With DD-PBE0 on HSE06 geometries, we obtain for the Si_C–Mg_C complex in cubic diamond (carbon) (charge -1, spin 1/2, about Cs symmetry, nucleus: C with 4 C at 1.49 to 1.58 Å, 2.2 Å from the atom with the most spin, mean of 2 alike) a ¹³C Fermi contact term a of 37.9 MHz, a dipolar ¹³C hyperfine coupling constant T (A∥ = a_iso + 2T) of 1.55 MHz and a N↑ − N↓ in the atom's Voronoi cell of 0.019 electrons.

With PBEsol on HSE06 geometries, we obtain for the point defect Ir_i in 4H-carborundum (P63mc) (4H polytype, charge +2, spin 1/2, about Cs symmetry, nucleus: C with 4 Si at 1.87 to 1.98 Å and 1 Ir at 2.36 Å, 2.36 Å from the atom with the most spin) (remark: this charge is never the stable one; sensitive to the k-mesh) a ¹³C Fermi contact term a of 28.0 MHz, a dipolar ¹³C hyperfine coupling constant T (A∥ = a_iso + 2T) of 9.16 MHz and a N↑ − N↓ in the atom's Voronoi cell of 0.104 electrons.